Task: estimate the PBEsol result for Hf at the Σ5 (001) twist grain boundary in fcc Cu (solute coverage of one atom per 0.64 nm²) (remark: only its sign in r2SCAN was checked against measurements; may depend strongly on the coverage).
Answer: Rice-Wang change in work of separation per solute atom, solute at its most stable site on either fracture surface (negative if embrittling) 0.54 eV

Q: What does LAK on r2SCAN geometries give for an O atom (bonded to 3 Ga; 3.63 Å from the defect) at an O vacancy holding one H (charge -1; as H on metal; the missing O was bonded to 1 In and 2 Ga; nearest metals Ga at 1.8 Å, In at 2.1 Å, Ga at 2.1 Å, Ga at 3.4 Å and Ga at 3.6 Å) in amorphous In-Ga oxide (In:Ga = 1:5) (remark: such values missed their lab check; a learned potential made the glass; metals trap two of the electrons, and in HSE06 such forms are almost never as stable as charge +1)?
A: The ¹⁷O quadrupole coupling constant (C_Q) is 5.17 MHz.

Q: What does r2SCAN+rVV10 give for one monolayer of PbGeSe2 in the SnS structure type, oriented with Ge,Se above and Pb,Se below (second-lowest form kept from a search in a 2×2 cell, on the polar form's lattice, space group Cmm2) (remark: not checked against measurements; only roughly relaxed, and may have returned to the polar or another known form)?
A: The relative energy (polar phase set to zero) is 2.00 meV per 4-atom cell, the magnitude of the potential step across it is 1.12 V and the thickness measured from the bottom atomic plane to the top atomic plane is 2.75 Å.

Q: What does r2SCAN+rVV10 give for the reaction O(surface) + 2 HF(g) → 2 F(surface) + H2O(g) on α-cristobalite SiO2(101) with 4.9 F per nm², after replacing 2.5 O per nm² by 2 F each (1.63 nm² cell) (remark: not checked against measurements)?
A: The mean differential reaction energy over the coverage step from 1.8 per nm² to this coverage is -0.98 eV.

Q: What does PBEsol ΔSCF on HSE06 geometries give for an O atom (bonded to 1 H at 0.97 Å and 2 In at 2.09 to 2.17 Å; bonded to the added H; 0.9 Å into the amorphous InGaZnO4 from the interface) at a Ga vacancy with added 3 H (charge 0; 3.0 Å into the amorphous InGaZnO4 from the interface) in a stack of amorphous SiO2 on amorphous InGaZnO4 (remark: atoms' shifts narrowly missed their lab check; one small model of the interface; includes a wider rearrangement of the stack; an unsure alignment; atoms move off their sites)?
A: The ΔE_B(O 1s) relative to the same atom in the defect-free system is 1.23 eV, the initial-state term of ΔE_B(O 1s) relative to the same atom in the defect-free model is 0.55 eV and the final-state term of ΔE_B(O 1s) relative to the same atom in the defect-free model is 0.68 eV.

Task: estimate the r2SCAN with HSE06 band edges result for Ru on Al's site in Al7BN8 (space group Cm) (an ordered alloy, on the 4b site with 4 N neighbours at a mean 1.90 Å).
Answer: q_max (stable charge states) 3 e and lowest stable defect charge state -3 e

Q: What does r2SCAN on r2SCAN+rVV10 geometries give for a surface Ir atom (bonded to 9 Ir, and to Si of the adsorbate; 0.1 Å above the adsorbate-free surface's top heavy atom) beside reacted SiH2(NHtBu)2 (split into C8H20N2Si (on Ir) and 2 × H (on Ir)) on bare Ir(111) (coverage 0.63 per nm²) (remark: other products may be lower)?
A: The Bader atomic charge q(Ir) in the electronic ground state is -0.52 e and the q_Bader(Ir) with the core hole (hole charge included) is -0.62 e.

Q: What does HSE06 on r2SCAN+rVV10 geometries give for ZrO2 with the monoclinic P21/c structure, Ca acceptors on 6.25% of the cation sublattice, O-site vacancies (3.12%) providing charge compensation (lattice-matched to the polar phase's (001) plane under 0% biaxial strain, own minimum-energy orientation, cation disorder from a single Zr30Ca2O62 SQS) (remark: not checked against measurements)?
A: The calculated band gap (counting any defect levels) is 4.97 eV.